Computed values

PBEsol+SOC gives a (111) thin film of SrTl3 (about 8 Å thick) (remark: doubtful: the k-mesh, or the interpolation on it, may be too coarse) a density of electronic states g(E) within roughly 0.2 eV on either side of the Fermi level of 0.662 states/eV per atom.

rVV10 gives O2W [Fm-3m, #225] a density of electronic states g(E) within roughly 0.2 eV on either side of the Fermi level of 1.493 states/eV per atom and an average Fermi velocity of 1.995 10⁵ m/s.

HSE06 predicts that the BiLu2O2(101) surface [I4/mmm, #139] (3.6 Å film) has a density of electronic states g(E) within roughly 0.2 eV on either side of the Fermi level of 0.287 states/eV per atom.

vdW-DF3-opt2 predicts that Co2Si2Y [I4/mmm, #139] has a density of electronic states g(E) within roughly 0.2 eV on either side of the Fermi level of 0.570 states/eV per atom.